Calculated properties

Q: What does PET-OMAD-S (machine-learned potential) give for tetragonal YNbO4 (space group No. 88) (under 5 GPa)?
A: The enthalpy difference with respect to the P-4m2 structure is -180.9 meV atom⁻¹.

Q: What does PBEsol give for tetragonal BaCoFeAs2 (space group No. 119)?
A: The volume per atom is 18.9 Å3/atom.

Task: estimate the PBE+D3(BJ) result for Li2GeO3 (space group Cmc21) (+1% biaxial strain in the (010) plane, other dimensions held).
Answer: average electron effective mass 0.53 mₑ

Q: What does SevenNet-0 (machine-learned potential) give for Cu3In2GaSe6 (space group P-4m2) (+1% biaxial strain in the (001) plane)?
A: The energy relative to the unstrained structure is 0.816 meV atom⁻¹ and the mean in-plane normal stress in the tension-positive convention is 0.535 GPa.

Task: estimate the r2SCAN result for bct C (space group No. 139).
Answer: elastic constant C33 1258 GPa, elastic constant C44 474.8 GPa, polycrystalline Poisson's ratio ν (Hill average) 0.109, Vickers hardness (empirical model) 67.18 GPa, isotropic aggregate VP 17.38 km/s and aggregate shear-wave velocity VS 11.51 km/s
As measured, C (cubic, Fd-3m) has a transverse speed of sound of 12.304 km/s (0 K). As measured, C (diamond, Fd-3m) has a Poisson's ratio of 0.07 (298 K) and a longitudinal speed of sound of 17.5 km/s. As measured, C60 (fcc three-dimensional polymer) has a Vickers hardness of 70 GPa (high-pressure high-temperature polymerized, lattice constant 12.9 A).

Task: estimate the r2SCAN result for orthorhombic TiTaO4 (space group No. 65).
Answer: total magnetic moment per atom 0.13 μ_B/atom

Q: What does PBE give for monoclinic NbVO5 (space group No. 8)?
A: The hole conductivity effective mass (directional harmonic mean) is 2.191 mₑ.

Task: estimate the vdW-DF-cx result for tetragonal SnO2 (space group No. 87) (uniaxial [001] strain of +0.8%).
Answer: average electron effective mass 0.28 mₑ
As measured, unstrained SnO2 (P42/mnm) has an electron mass of 0.3 m_e (density-of-states).

Q: What does PBE give for FeAl (space group Pm-3m) (+2% biaxial strain in the (001) plane, other dimensions held)?
A: The average nearest-neighbor distance is 2.530 angstrom, the shortest Fe–X distance (X in the first shell) is 2.530 angstrom and the maximum first-shell Fe–neighbour separation r_max is 2.530 angstrom.

Q: What does r2SCAN give for TiNbMoSi6 (space group P2) (+2.25% biaxial strain in the (001) plane)?
A: The average DOS within approximately ±0.2 eV of the Fermi level is 0.302 states/eV per atom, the energy relative to the unstrained structure is 19.05 meV atom⁻¹ and the mean in-plane normal stress in the tension-positive convention is 9.489 GPa.

Task: estimate the HSEsol result for trigonal W2MoS9 (space group No. 164).
Answer: theoretical electronic band gap 0.00 eV

Q: What does PBEsol give for monoclinic Sc4InAl3N8 (space group No. 12)?
A: The average electron effective mass is 0.47 mₑ.

Q: What does LDA give for monoclinic CaLa2TiO6 (space group No. 14) (uniaxial [010] strain of +1.5%)?
A: The volume per atom is 13.1 Å3/atom.

Q: What does r2SCAN give for monoclinic La4PdCuO8 (space group No. 12) (remark: doubtful: it includes the strain energy of another functional's geometry)?
A: The formation energy per atom is -2.70 eV per atom.

Q: What does vdW-DF-cx give for Lu2Ge2O5 (space group P-3m1) (remark: doubtful: it includes the strain energy of another functional's geometry)?
A: The formation energy per atom is -2.33 eV per atom.

Task: estimate the r2SCAN+rVV10 result for a sheet of Hf2Pt2Se3S5 (+0.75% biaxial strain in its plane).
Answer: theoretical electronic band gap 1.22 eV

Q: What does HSEsol give for trigonal SnGeS4 (space group No. 164)?
A: The theoretical Eg (direct) is 1.764 eV.

Task: estimate the PBEsol result for tetragonal Pb2FeNbO6 (space group No. 123) (uniaxial [001] strain of +1.6%).
Answer: volume per atom 12.5 Å3/atom

Q: What does PBEsol give for CsSnBrI2 perovskite (space group P4/mmm) (+1.5% biaxial strain in the (001) plane, other dimensions held) (remark: doubtful)?
A: The energy relative to the unstrained structure is 2.890 meV atom⁻¹.

Task: estimate the r2SCAN result for monoclinic GeSi5N8 (space group No. 6) (-3% (010) biaxial strain, out-of-plane dimension fixed).
Answer: theoretical Eg (direct) 4.928 eV

Task: estimate the PBEsol result for trigonal SiSn (space group No. 156).
Answer: average DOS within approximately ±0.4 eV of the Fermi level 0.119 states/eV per atom

Task: estimate the PBEsol result for orthorhombic In4Al2N3As3 (space group No. 25) (-3% (001) biaxial strain, out-of-plane dimension fixed).
Answer: average nearest-neighbor distance 2.184 angstrom, shortest As–X distance (X in the first shell) 2.373 angstrom and maximum first-shell As–neighbour separation r_max 2.556 angstrom

Task: estimate the LDA result for VPtTe4 (space group P2/m) (+1.5% uniaxial strain along [001], other dimensions held).
Answer: total magnetic moment per atom 0.26 μ_B/atom

Q: What does r2SCAN give for trigonal PbSiGe2 (space group No. 156)?
A: The density of states at the Fermi level is 0.193 states/eV per atom and the average band velocity magnitude at EF is 4.220 10⁵ m/s.